Calculated properties

Crystal	Case	Theory	Remark	Result
Mo(110) (clean surface)	bis(acetylacetonato)dioxomolybdenum adsorbed on a full inhibitor layer of aniline (bound by aniline → C6H6N* + ½ H2; 2.6 per nm²), at a gas pressure of 10 Pa, in a 1.54 nm² simulation cell	transition-state theory on r2SCAN+rVV10	not checked against measurements; with estimated vibrations	log10 of the fractional coverage of physisorbed or chemisorbed intact molecules in equilibrium with the gas at 250 °C, not counting reactions -4.2
bare W(110)	MoOF4 adsorbed on a full inhibitor layer of aniline (bound by aniline → C6H6N* + ½ H2; 2.0 per nm²), 1.48 nm² cell, gas at 10 Pa	transition-state theory on rev-vdW-DF2//r2SCAN+rVV10	not checked against measurements; with estimated vibrations	log10 of the fractional coverage of physisorbed or chemisorbed intact molecules in equilibrium with the gas at 400 °C, not counting reactions 0.0